Computed values

GeSi in Pmma by Tersoff (force field) -> VRH shear modulus G 55.81 GPa, Young's modulus E in the Hill approximation 137.7 GPa, Voigt-Reuss-Hill Poisson ratio ν_VRH 0.234, H_V (empirical estimate) 8.428 GPa, longitudinal wave speed c_L in a polycrystal 6.394 km s⁻¹, S-wave velocity of the polycrystalline material 3.768 km s⁻¹
PtSiTi in F-43m by GGA-PBEsol -> VRH shear modulus G 72.93 GPa, Young's modulus E in the Hill approximation 192.6 GPa, second-order elastic constant C11 246.9 GPa, second-order elastic constant C12 144.2 GPa, second-order elastic constant C44 92.29 GPa